Computed values

We ran optB88-vdW//rev-vdW-DF2 on the reaction Ru(CO)4* → Ru(CO)3* + CO* on Ru/Si-terminated CsCl-type RuSi(110) precovered with 4.1 CO per nm² (cell cross-section 0.97 nm^2) (remark: the same calculation in rev-vdW-DF2 missed its lab check on clean surfaces' barriers; the barrier may be too high, as the path starts above the reactants' lowest state; the saddle has no imaginary mode on a rigid slab; the clean surface's value is doubtful) and found that its change in transition-state energy from the clean surface, with both energies relative to the gas is 0.21 eV.

We ran DFT (PBEsol) on grain-boundary diffusion of In along the Σ11 (113)[1-10] symmetric tilt boundary of fcc Rh (remark: the same calculation in r2SCAN missed its lab check) and found that its total activation energy for diffusion along [1-10] is 2.68 eV, its total activation energy for diffusion along [33-2] is 3.47 eV, its activation energy in the easiest direction minus the bulk value is -1.08 eV and its difference between grain-boundary and bulk activation energies plus segregation energy (lowest-barrier direction) is -1.46 eV.

We ran DFT (PBEsol) on the band of the bend of CH bonded to two C and Ir (mixed with the C-C stretch of CH bonded to two C and Ir; the 4th highest in wavenumber of 5 such; 4 modes per cell) at the reacting site after the step RuCp2 → Ru(C5H5)* + C5H5* on uncovered (111) face of iridium (supercell cross-section 1.0 nm²) (remark: such values missed their lab check in r2SCAN+rVV10; the product may have lower forms) and found that its intensity-weighted centroid of the harmonic frequencies is 911 cm-1.

When the band of the rock of NH2 bonded to Al (mixed with the wag of NH2 bonded to Al; the lower in wavenumber of 2 such; one mode per cell) at the reacting site after the step N-H* + Hf(NMe2)4 → N-Hf(NMe2)3* + HNMe2 on (NH2 + H)/AlN(10-10) at full coverage (one NH2 atop each surface Al, one H atop each surface N) (supercell cross-section 0.9 nm²) is calculated with DFT (PBEsol) (remark: not checked against measurements; the product may have lower forms; less sure, as it couples to atoms that were held; rough, from few k-points), the infrared intensity per cell, sum of the two in-plane polarizations is 72 km/mol.

When wurtzite GaN with Li on 4.17% of the cation sites and Ta on 4.17% of the cation sites (stress-free, one quasi-random Ga44Li2Ta2N48 cell, uniform polarization reversal through the layered hexagonal structure) is calculated with DFT-LDA (remark: the same calculation in r2SCAN+rVV10 missed its lab check; real films switch at far lower fields), the intrinsic coercive field from the maximum slope of the switching path, forward is 33.3 MV/cm and the intrinsic coercive field from max. dE/dP along the path, backward switching is 31.2 MV/cm.

We ran LAK with a full core hole on r2SCAN geometries on the O atom (of those within 4 Å) whose 1s level changes most at an O vacancy (charge 0) in amorphous In-Zn oxide (In:Zn = 2:1) (remark: such values missed their lab check; a learned potential made the glass; some sites may ionize in a larger cell; some sites aren't minima in HSE06; some sites include a lasting rearrangement of the glass) and found that its mean O K-edge absorption onset over 23 sites (cross-section threshold 0.25 Mb, 1 eV broadening, calibrated to the measured ZnO peak) is 531.06 eV, its photon energy at which the O K-edge absorption cross-section rises to 0.25 Mb (lowest of 23 sites, 1 eV broadening, calibrated on the experimental ZnO peak) is 529.92 eV, its upper end of the range of oxygen K-edge onsets across 23 sites (defined at 0.25 Mb, 1 eV spectral broadening, energy axis calibrated with the measured ZnO peak) is 532.21 eV, its spread (1 s.d.) of the X-ray absorption onset at the oxygen K edge among 23 sites is 0.48 eV, its mean O K-edge absorption onset over the 7 sites bonded to 3 In (cross-section threshold 0.25 Mb, 1 eV broadening, calibrated to the measured ZnO peak) is 530.68 eV and its site-averaged oxygen K-edge X-ray absorption onset for the 6 atoms bound to 3 indium and 1 zinc (taken at 0.25 Mb after 1 eV broadening and calibration to the experimental peak of ZnO) is 531.53 eV.

When a slab model of the monoclinic Hf0.5Zr0.5O2 (111) surface (P21/c, free-standing, 5 cation layers) (alternating Hf and Zr planes, 3 HCl adsorbed per 49 Å² cell on each surface) is calculated with one-shot HSE06 on r2SCAN+rVV10 orbitals and geometries (remark: not checked against measurements; sensitive to the arrangement of H; the k-mesh can miss a band edge), the ionisation potential averaged over the two faces is 8.66 eV and the electron affinity referenced to the mean vacuum level of the two surfaces is 4.15 eV.

When SrZrO3 perovskite (2 N_O + 1 O vacancy per 8 f.u.) (lowest-energy config. found, stress = 0, SG P1, pseudocubic a ≤ b ≤ c, single domain, 0 K, const. strain) is calculated with DFT-LDA (remark: the same calculation in r2SCAN+rVV10 missed its lab check; the cell is polar, so this may be a frozen ferroelectric's response), the directionally averaged static relative permittivity εr is 34.1, the static k-value in the a direction is 33.5, the static permittivity εb is 34.1 and the static relative permittivity along the c axis is 34.6.